Calculated properties

Task: estimate the r2SCAN result for the lead tin zinc sulfide PbSn2ZnS4 (Cm, No. 8).
Answer: mean distance from S to its nearest neighbour 2.408 Å

Q: What does HISS give for Ba3Sc2Cu2O5Te2 (I4/mmm, No. 139)?
A: The lowest optical phonon at the zone centre (negative if imaginary) is 34.94 cm⁻¹.

Task: estimate the PBEsol result for Al4BAs3Sb2 (R3m).
Answer: shear modulus (Hill average) 31.54 GPa, Young's modulus (Hill average) 81.62 GPa, elastic constant C11 102.9 GPa, elastic constant C12 46.56 GPa, elastic constant C13 37.84 GPa and elastic constant C33 147.6 GPa

Q: What does AM05 give for Ba9TeSe2 (C2/m, No. 12)?
A: The density of states within about 0.4 eV of the Fermi level is 1.304 states/eV per atom.